First-principles data

r²SCAN+rVV10 gives a shorted capacitor of polar (Pca21) Hf0.5Zr0.5O2 (111) between Ru(0001) electrodes (6 cation planes thick, ordered alloy, at -1% biaxial strain, hcp Ru strained to fit the film, abrupt single-domain model, polarization counted from cubic fluorite, at the interface that the polarization points away from) (remark: not checked against measurements) an interlayer spacing between the last cation layer of the film and the first electrode layer of 2.93 angstrom, an intralayer buckling of the electrode's 1st layer of 0.15 angstrom, a QTAIM charge per unit area on the closer half of the electrode of 1.44 e/nm², a mean O Bader charge (outermost O sites of the film) of -1.25 e and a Δz_max of the film's O beyond its outermost cations of 1.00 angstrom. r²SCAN+rVV10 gives a shorted capacitor of wurtzite GaN (0001) between N-ended ZrN(111) electrodes (8 cation planes thick, rock-salt ZrN strained to fit the film, abrupt single-domain model, at the interface that the polarization points away from) (remark: not checked against measurements) an interlayer spacing between the last cation layer of the film and the first electrode layer of 2.14 angstrom, an intralayer buckling of the electrode's 1st layer of 0.00 angstrom, a QTAIM charge per unit area on the closer half of the electrode of -1.11 e/nm², a mean N Bader charge (outermost N sites of the film) of -1.09 e and a Δz_max of the film's N beyond its outermost cations of 0.64 angstrom. r²SCAN+rVV10 gives a ferroelectric Pca2_1 Hf0.5Zr0.5O2(001) film sandwiched between W(110) electrodes under short-circuit conditions (8 cation planes thick, ordered alloy, bcc W strained to fit the film, abrupt single-domain model, polarization counted from cubic fluorite, with 1/2 F added for each outermost cation at its top interface, polarized toward the top interface, at the interface that the polarization points toward) (remark: not checked against measurements; the film reconstructed here) an interlayer spacing between the last cation layer of the film and the first electrode layer of 2.72 angstrom, an intralayer buckling of the electrode's 1st layer of 0.29 angstrom, a QTAIM charge per unit area on the closer half of the electrode of 1.79 e/nm², a mean F Bader charge (outermost F sites of the film) of -0.81 e, a mean O Bader charge (outermost O sites of the film) of -1.26 e and a Δz_max of the film's F beyond its outermost cations of 0.18 angstrom. r²SCAN+rVV10 predicts that a shorted BaTiO3 FeCAP (P4mm phase, (001) orientation) with RuO2-terminated SrRuO3(001) on both sides (17 cation planes thick, ending in BaO, cubic perovskite SrRuO3 strained to fit the film, abrupt single-domain model, at the interface that the polarization points away from) (remark: not checked against measurements) has an interlayer spacing between the last cation layer of the film and the first electrode layer of 2.06 angstrom, an intralayer buckling of the electrode's 1st layer of 0.09 angstrom, a QTAIM charge per unit area on the closer half of the electrode of -1.10 e/nm², a mean O Bader charge (outermost O sites of the film) of -1.17 e and a Δz_max of the film's O beyond its outermost cations of 0.03 angstrom. r²SCAN+rVV10 predicts that a ferroelectric o-phase (Pca21) Hf0.5Zr0.5O2 (001) layer between two grounded Ti-terminated TiN (111) contacts (4 cation planes thick, ordered alloy, rock-salt TiN strained to fit the film, abrupt single-domain model, polarization counted from cubic fluorite, polarity named as it started, at the interface that the polarization points away from) (remark: not checked against measurements; the film didn't stay uniform, so its phase and any polarization are only the starting ones; the film reconstructed here) has an interlayer spacing between the last cation layer of the film and the first electrode layer of 2.74 angstrom, an intralayer buckling of the electrode's 1st layer of 0.19 angstrom, a QTAIM charge per unit area on the closer half of the electrode of 5.99 e/nm², a mean O Bader charge (outermost O sites of the film) of -1.41 e and a Δz_max of the film's O beyond its outermost cations of 1.65 angstrom. r²SCAN+rVV10 gives a w-AlN(0001) capacitor (Al(111) electrodes, shorted, V = 0) (10 cation planes thick, fcc Al strained to fit the film, abrupt single-domain model, at the interface that the polarization points away from) (remark: not checked against measurements; an electrode reconstructed) an interlayer spacing between the last cation layer of the film and the first electrode layer of 2.85 angstrom, an intralayer buckling of the electrode's 1st layer of 2.01 angstrom, a QTAIM charge per unit area on the closer half of the electrode of 6.88 e/nm², a mean N Bader charge (outermost N sites of the film) of -2.41 e and a Δz_max of the film's N beyond its outermost cations of 0.62 angstrom. r²SCAN+rVV10 gives the short-circuited NbN(111)/wz-ZnO(0001)/NbN(111) heterostructure with each electrode terminated by its N plane (8 cation planes thick, rock-salt NbN strained to fit the film, abrupt single-domain model, at the interface that the polarization points toward) (remark: not checked against measurements; an electrode reconstructed) an interlayer spacing between the last cation layer of the film and the first electrode layer of 1.99 angstrom, an intralayer buckling of the electrode's 1st layer of 0.00 angstrom, a QTAIM charge per unit area on the closer half of the electrode of -1.98 e/nm², a mean O Bader charge (outermost O sites of the film) of -1.26 e and a Δz_max of the film's O beyond its outermost cations of -0.65 angstrom. r²SCAN+rVV10 predicts that a shorted capacitor of polar (Pca21) Hf0.5Zr0.5O2 (001) on W(110) and under Mo(110) (8 cation planes thick, ordered alloy, bcc W and bcc Mo strained to fit the film, abrupt single-domain model, polarization counted from cubic fluorite, polarized away from the top interface, at the interface that the polarization points toward) (remark: not checked against measurements) has an interlayer spacing between the last cation layer of the film and the first electrode layer of 2.56 angstrom, an intralayer buckling of the electrode's 1st layer of 0.34 angstrom, a QTAIM charge per unit area on the closer half of the electrode of -0.08 e/nm², a mean O Bader charge (outermost O sites of the film) of -1.26 e and a Δz_max of the film's O beyond its outermost cations of 0.91 angstrom. r²SCAN+rVV10 predicts that a shorted capacitor of polar (Pca21) ZrO2 (001) between W(110) electrodes (4 cation planes thick, bcc W strained to fit the film, abrupt single-domain model, polarization counted from cubic fluorite, at the interface that the polarization points toward) (remark: not checked against measurements) has an interlayer spacing between the last cation layer of the film and the first electrode layer of 2.55 angstrom, an intralayer buckling of the electrode's 1st layer of 0.33 angstrom, a QTAIM charge per unit area on the closer half of the electrode of -0.04 e/nm², a mean O Bader charge (outermost O sites of the film) of -1.26 e and a Δz_max of the film's O beyond its outermost cations of 0.94 angstrom. r²SCAN+rVV10 gives a shorted capacitor of polar (Pca21) Hf0.5Zr0.5O2 (001) between Si-ended CoSi2(001) electrodes (8 cation planes thick, ordered alloy, fluorite-type CoSi2 strained to fit the film, abrupt single-domain model, polarization counted from cubic fluorite, with 1 O removed for each outermost cation at its top interface, polarized away from the top interface, at the interface that the polarization points toward) (remark: not checked against measurements; the electrode is strained by up to 5.1%) an interlayer spacing between the last cation layer of the film and the first electrode layer of 2.31 angstrom, an intralayer buckling of the electrode's 1st layer of 0.07 angstrom, a QTAIM charge per unit area on the closer half of the electrode of 1.62 e/nm², a mean O Bader charge (outermost O sites of the film) of -1.49 e and a Δz_max of the film's O beyond its outermost cations of 0.61 angstrom. r²SCAN+rVV10 gives the short-circuited Pt/BaTiO3/Pt heterostructure (tetragonal P4mm film, all layers (001)-oriented) (17 cation planes thick, ending in TiO2, at -2% biaxial strain, fcc Pt strained to fit the film, abrupt single-domain model, at the interface that the polarization points away from) (remark: not checked against measurements) an interlayer spacing between the last cation layer of the film and the first electrode layer of 2.20 angstrom, an intralayer buckling of the electrode's 1st layer of 0.00 angstrom, a QTAIM charge per unit area on the closer half of the electrode of 0.58 e/nm², a mean O Bader charge (outermost O sites of the film) of -1.14 e and a Δz_max of the film's O beyond its outermost cations of 0.08 angstrom. r²SCAN+rVV10 gives a ferroelectric Pca2_1 Hf0.5Zr0.5O2(001) film sandwiched between Mo(110) electrodes under short-circuit conditions (8 cation planes thick, ordered alloy, bcc Mo strained to fit the film, abrupt single-domain model, polarization counted from cubic fluorite, with Y in place of all the outermost cations and 1/2 O removed for each outermost cation at its top interface, polarized toward the top interface, at the interface that the polarization points toward) (remark: not checked against measurements; the film reconstructed here) an interlayer spacing between the last cation layer of the film and the first electrode layer of 2.76 angstrom, an intralayer buckling of the electrode's 1st layer of 0.21 angstrom, a QTAIM charge per unit area on the closer half of the electrode of -1.21 e/nm², a mean O Bader charge (outermost O sites of the film) of -1.30 e and a Δz_max of the film's O beyond its outermost cations of 1.39 angstrom. r²SCAN+rVV10 predicts that a shorted capacitor of wurtzite Al0.67Sc0.33N (0001) between TiN(001) electrodes (8 cation planes thick, ordered alloy with zigzag chains of the rarer cation, rock-salt TiN strained to fit the film, abrupt single-domain model, at the interface that the polarization points away from) (remark: not checked against measurements; the electrode is strained by up to 5.6%) has an interlayer spacing between the last cation layer of the film and the first electrode layer of 2.73 angstrom, an intralayer buckling of the electrode's 1st layer of 0.36 angstrom, a QTAIM charge per unit area on the closer half of the electrode of 2.85 e/nm², a mean N Bader charge (outermost N sites of the film) of -2.06 e and a Δz_max of the film's N beyond its outermost cations of 0.58 angstrom. r²SCAN+rVV10 predicts that a shorted PbZr0.5Ti0.5O3 FeCAP (P4mm phase, (001) orientation) with SrO-terminated SrRuO3(001) on both sides (17 cation planes thick, ending in (Zr,Ti)O2, ordered alloy, cubic perovskite SrRuO3 strained to fit the film, abrupt single-domain model, at the interface that the polarization points toward) (remark: not checked against measurements) has an interlayer spacing between the last cation layer of the film and the first electrode layer of 2.07 angstrom, an intralayer buckling of the electrode's 1st layer of 0.43 angstrom, a QTAIM charge per unit area on the closer half of the electrode of -0.83 e/nm², a mean O Bader charge (outermost O sites of the film) of -1.32 e and a Δz_max of the film's O beyond its outermost cations of -0.25 angstrom. r²SCAN+rVV10 gives the short-circuited IrO2(101)/wz-AlN(0001)/IrO2(101) heterostructure with each electrode terminated by its O plane (8 cation planes thick, rutile IrO2 strained to fit the film, single domain, at the interface that the polarization points toward) (remark: not checked against measurements; an electrode reconstructed; an interface reacted) an interlayer spacing between the last cation layer of the film and the first electrode layer of 1.68 angstrom, an intralayer buckling of the electrode's 1st layer of 0.00 angstrom, a QTAIM charge per unit area on the closer half of the electrode of -6.82 e/nm², a mean N Bader charge (outermost N sites of the film) of -2.37 e and a Δz_max of the film's N beyond its outermost cations of -0.41 angstrom. r²SCAN+rVV10 predicts that a shorted capacitor of tetragonal (P4mm) PbTiO3 (001) between Pt(001) electrodes (17 cation planes thick, ending in TiO2, fcc Pt strained to fit the film, abrupt single-domain model, with Nb in place of all the outermost cations at its top interface, polarized away from the top interface, at the interface that the polarization points away from) (remark: not checked against measurements) has an interlayer spacing between the last cation layer of the film and the first electrode layer of 2.34 angstrom, an intralayer buckling of the electrode's 1st layer of 0.00 angstrom, a QTAIM charge per unit area on the closer half of the electrode of -0.31 e/nm², a mean O Bader charge (outermost O sites of the film) of -1.16 e and a Δz_max of the film's O beyond its outermost cations of 0.08 angstrom. r²SCAN+rVV10 gives a short-circuited VN(001)/PbTiO3(001)/VN(001) heterostructure with PbTiO3 in the tetragonal P4mm phase (17 cation planes thick, ending in PbO, rock-salt VN strained to fit the film, abrupt single-domain model, at the interface that the polarization points away from) (remark: not checked against measurements; the electrode is strained by up to 5.3%) an interlayer spacing between the last cation layer of the film and the first electrode layer of 2.88 angstrom, an intralayer buckling of the electrode's 1st layer of 0.77 angstrom, a QTAIM charge per unit area on the closer half of the electrode of 0.76 e/nm², a mean O Bader charge (outermost O sites of the film) of -1.12 e and a Δz_max of the film's O beyond its outermost cations of 0.66 angstrom. r²SCAN+rVV10 gives a shorted capacitor of wurtzite Al0.67Sc0.33N (0001) between Al(111) electrodes (8 cation planes thick, ordered alloy with zigzag chains of the rarer cation, fcc Al strained to fit the film, abrupt single-domain model, with 1/3 F added for each outermost cation at its top interface, polarized toward the top interface, at the interface that the polarization points away from) (remark: not checked against measurements; an electrode reconstructed) an interlayer spacing between the last cation layer of the film and the first electrode layer of 2.58 angstrom, an intralayer buckling of the electrode's 1st layer of 0.86 angstrom, a QTAIM charge per unit area on the closer half of the electrode of 5.54 e/nm², a mean N Bader charge (outermost N sites of the film) of -2.29 e and a Δz_max of the film's N beyond its outermost cations of 0.56 angstrom. r²SCAN+rVV10 predicts that a shorted BaTiO3 FeCAP (P4mm phase, (001) orientation) with NiO2-terminated LaNiO3(001) on both sides (17 cation planes thick, ending in BaO, cubic perovskite LaNiO3 strained to fit the film, abrupt single-domain model, at the interface that the polarization points away from) (remark: not checked against measurements) has an interlayer spacing between the last cation layer of the film and the first electrode layer of 2.02 angstrom, an intralayer buckling of the electrode's 1st layer of 0.22 angstrom, a QTAIM charge per unit area on the closer half of the electrode of -1.23 e/nm², a mean O Bader charge (outermost O sites of the film) of -1.17 e and a Δz_max of the film's O beyond its outermost cations of 0.04 angstrom. r²SCAN+rVV10 predicts that a ferroelectric o-phase (Pca21) HfO2 (111) layer between two grounded Mo-terminated MoN (0001) contacts (6 cation planes thick, NiAs-type MoN strained to fit the film, abrupt single-domain model, polarization counted from cubic fluorite, at the interface that the polarization points toward) (remark: not checked against measurements; the electrode is strained by up to 5.9%) has an interlayer spacing between the last cation layer of the film and the first electrode layer of 2.76 angstrom, an intralayer buckling of the electrode's 1st layer of 0.20 angstrom, a QTAIM charge per unit area on the closer half of the electrode of 0.71 e/nm², a mean O Bader charge (outermost O sites of the film) of -1.31 e and a Δz_max of the film's O beyond its outermost cations of 1.11 angstrom. r²SCAN+rVV10 gives a shorted capacitor of polar (Pca21) HfO2 (111) between N-ended VN(111) electrodes (6 cation planes thick, rock-salt VN strained to fit the film, abrupt single-domain model, polarization counted from cubic fluorite, at the interface that the polarization points away from) (remark: not checked against measurements; the electrode is strained by up to 7.3%; an electrode reconstructed) an interlayer spacing between the last cation layer of the film and the first electrode layer of 3.55 angstrom, an intralayer buckling of the electrode's 1st layer of 1.24 angstrom, a QTAIM charge per unit area on the closer half of the electrode of 1.14 e/nm², a mean O Bader charge (outermost O sites of the film) of -1.28 e and a Δz_max of the film's O beyond its outermost cations of 1.21 angstrom. r²SCAN+rVV10 gives a w-Al0.67Sc0.33N(0001) capacitor (Cu(111) electrodes, shorted, V = 0) (8 cation planes thick, ordered alloy with zigzag chains of the rarer cation, fcc Cu strained to fit the film, abrupt single-domain model, at the interface that the polarization points away from) (remark: not checked against measurements) an interlayer spacing between the last cation layer of the film and the first electrode layer of 2.51 angstrom, an intralayer buckling of the electrode's 1st layer of 0.50 angstrom, a QTAIM charge per unit area on the closer half of the electrode of 2.34 e/nm², a mean N Bader charge (outermost N sites of the film) of -1.98 e and a Δz_max of the film's N beyond its outermost cations of 0.72 angstrom. r²SCAN+rVV10 predicts that the Al(111)/Pca2_1-HfO2(111)/Al(111) junction in short circuit (6 cation planes thick, fcc Al strained to fit the film, abrupt single-domain model, polarization counted from cubic fluorite, at the interface that the polarization points away from) (remark: not checked against measurements) has an interlayer spacing between the last cation layer of the film and the first electrode layer of 3.13 angstrom, an intralayer buckling of the electrode's 1st layer of 0.69 angstrom, a QTAIM charge per unit area on the closer half of the electrode of 2.85 e/nm², a mean O Bader charge (outermost O sites of the film) of -1.44 e and a Δz_max of the film's O beyond its outermost cations of 1.15 angstrom. r²SCAN+rVV10 predicts that a shorted PbTiO3 FeCAP (P4mm phase, (001) orientation) with SrO-terminated SrRuO3(001) on both sides (17 cation planes thick, ending in TiO2, cubic perovskite SrRuO3 strained to fit the film, abrupt single-domain model, with Al in place of all the outermost cations at its top interface, polarized toward the top interface, reached by spontaneous reversal from the opposite polarity, at the interface that the polarization points toward) (remark: not checked against measurements; the film reconstructed here) has an interlayer spacing between the last cation layer of the film and the first electrode layer of 1.85 angstrom, an intralayer buckling of the electrode's 1st layer of 0.06 angstrom, a QTAIM charge per unit area on the closer half of the electrode of 1.24 e/nm², a mean O Bader charge (outermost O sites of the film) of -1.53 e and a Δz_max of the film's O beyond its outermost cations of -0.04 angstrom. r²SCAN+rVV10 predicts that the short-circuited TiC(111)/wz-GaN(0001)/TiC(111) heterostructure with each electrode terminated by its C plane (8 cation planes thick, rock-salt TiC strained to fit the film, single domain, at the interface that the polarization points away from) (remark: not checked against measurements; an interface reacted) has an interlayer spacing between the last cation layer of the film and the first electrode layer of 0.89 angstrom, an intralayer buckling of the electrode's 1st layer of 0.00 angstrom, a QTAIM charge per unit area on the closer half of the electrode of 7.38 e/nm², a mean N Bader charge (outermost N sites of the film) of -1.48 e and a Δz_max of the film's N beyond its outermost cations of 2.22 angstrom. r²SCAN+rVV10 gives a Pca2_1 HfO2(001) ferroelectric capacitor with Ni-terminated NiSi2(001) electrodes under short-circuit boundary conditions (8 cation planes thick, fluorite-type NiSi2 strained to fit the film, abrupt single-domain model, polarization counted from cubic fluorite, at the interface that the polarization points away from) (remark: not checked against measurements; the electrode is strained by up to 6.7%) an interlayer spacing between the last cation layer of the film and the first electrode layer of 2.84 angstrom, an intralayer buckling of the electrode's 1st layer of 0.00 angstrom, a QTAIM charge per unit area on the closer half of the electrode of 1.97 e/nm², a mean O Bader charge (outermost O sites of the film) of -1.23 e and a Δz_max of the film's O beyond its outermost cations of 1.20 angstrom. r²SCAN+rVV10 gives a ferroelectric Pca2_1 HfO2(001) film sandwiched between Re(0001) electrodes under short-circuit conditions (8 cation planes thick, hcp Re strained to fit the film, abrupt single-domain model, polarization counted from cubic fluorite, at the interface that the polarization points away from) (remark: not checked against measurements; the electrode is strained by up to 5.3%) an interlayer spacing between the last cation layer of the film and the first electrode layer of 2.80 angstrom, an intralayer buckling of the electrode's 1st layer of 0.12 angstrom, a QTAIM charge per unit area on the closer half of the electrode of 3.05 e/nm², a mean O Bader charge (outermost O sites of the film) of -1.21 e and a Δz_max of the film's O beyond its outermost cations of 1.37 angstrom. r²SCAN+rVV10 predicts that a short-circuited capacitor of tetragonal P4mm PbTiO3(001) with Ir-terminated IrAl(001) electrodes (16 cation planes thick, ending in TiO2 below and PbO above, CsCl-type IrAl strained to fit the film, abrupt single-domain model, polarized toward the top interface, at the interface that the polarization points away from) (remark: not checked against measurements; the electrode is strained by up to 8.3%) has an interlayer spacing between the last cation layer of the film and the first electrode layer of 2.37 angstrom, an intralayer buckling of the electrode's 1st layer of 0.00 angstrom, a QTAIM charge per unit area on the closer half of the electrode of 2.16 e/nm², a mean O Bader charge (outermost O sites of the film) of -1.12 e and a Δz_max of the film's O beyond its outermost cations of 0.32 angstrom. r²SCAN+rVV10 gives a short-circuited RuO2(110)/P4mm-BaTiO3(001)/RuO2(110) heterostructure with O-terminated RuO2 at both interfaces (11 cation planes thick, ending in TiO2, rutile RuO2 strained to fit the film, abrupt single-domain model, at the interface that the polarization points away from) (remark: not checked against measurements) an interlayer spacing between the last cation layer of the film and the first electrode layer of 1.77 angstrom, an intralayer buckling of the electrode's 1st layer of 0.05 angstrom, a QTAIM charge per unit area on the closer half of the electrode of -0.13 e/nm², a mean O Bader charge (outermost O sites of the film) of -1.12 e and a Δz_max of the film's O beyond its outermost cations of 1.00 angstrom. r²SCAN+rVV10 predicts that a w-Al0.67Sc0.33N(0001) capacitor (Pt(111) electrodes, shorted, V = 0) (8 cation planes thick, ordered alloy with zigzag chains of the rarer cation, at -2% biaxial strain, fcc Pt strained to fit the film, abrupt single-domain model, at the interface that the polarization points toward) (remark: not checked against measurements) has an interlayer spacing between the last cation layer of the film and the first electrode layer of 2.43 angstrom, an intralayer buckling of the electrode's 1st layer of 0.13 angstrom, a QTAIM charge per unit area on the closer half of the electrode of -5.73 e/nm², a mean N Bader charge (outermost N sites of the film) of -2.19 e and a Δz_max of the film's N beyond its outermost cations of -0.51 angstrom. r²SCAN+rVV10 predicts that a short-circuited RuO2(101)/P4mm-PbZr0.5Ti0.5O3(001)/RuO2(101) heterostructure with O-terminated RuO2 at both interfaces (11 cation planes thick, ending in PbO, ordered alloy, rutile RuO2 strained to fit the film, single domain, at the interface that the polarization points away from) (remark: not checked against measurements; the electrode is strained by up to 5.5%; an interface reacted; the film reconstructed here) has an interlayer spacing between the last cation layer of the film and the first electrode layer of 1.93 angstrom, an intralayer buckling of the electrode's 1st layer of 0.31 angstrom, a QTAIM charge per unit area on the closer half of the electrode of 0.14 e/nm², a mean O Bader charge (outermost O sites of the film) of -1.05 e and a Δz_max of the film's O beyond its outermost cations of 1.04 angstrom. r²SCAN+rVV10 predicts that a ferroelectric Pca2_1 HfO2(001) film sandwiched between Mo(110) electrodes under short-circuit conditions (8 cation planes thick, bcc Mo strained to fit the film, abrupt single-domain model, polarization counted from cubic fluorite, at the interface that the polarization points away from) (remark: not checked against measurements) has an interlayer spacing between the last cation layer of the film and the first electrode layer of 2.80 angstrom, an intralayer buckling of the electrode's 1st layer of 0.27 angstrom, a QTAIM charge per unit area on the closer half of the electrode of 3.15 e/nm², a mean O Bader charge (outermost O sites of the film) of -1.24 e and a Δz_max of the film's O beyond its outermost cations of 1.49 angstrom.